Calculated properties

[r2SCAN+rVV10] amorphous SiO₂ slab bearing 4.1 OH per square nanometer of surface, gain peak (mostly the scissor of CH2 bonded to C and Si) in the infrared difference spectrum (after less before, reacting groups only, field normal to the surface, 20 cm-1 line width) of the step O-H* + O-Si(nPr)Cl2* → (O)2Si(nPr)Cl* + HCl (earlier: Si(nPr)Cl3 binds at O-H and loses Cl as HCl), cell area 1.5 nm² (remark: not checked against measurements; one small patch, and a learned potential made the glass; the product may have lower forms): gain in integrated IR intensity per cell, taken as that of one line of matching height = 4.4 km/mol
[r2SCAN on r2SCAN+rVV10 geometries] (-111) face of monoclinic-phase HfO₂ hydroxylated to 2.3 terminal and 2.3 bridging OH nm⁻² with 2.3 coadsorbed H₂O nm⁻², Si atom (in Cl4Si2; bonded to 3 Cl and Si) of reacted Si2Cl6 (split into Cl4Si2 (on O) and 2 × Cl (on Hf)), coverage 0.76 × 10¹⁴ cm⁻² (remark: other products may be lower): net Bader charge of the silicon atom in the ground state = 2.06 e, Bader charge of Si with the core hole (hole charge included) = 1.37 e, ΔN_Bader of the adsorbate (core-hole state minus ground state, overestimates charge transfer) = 0.18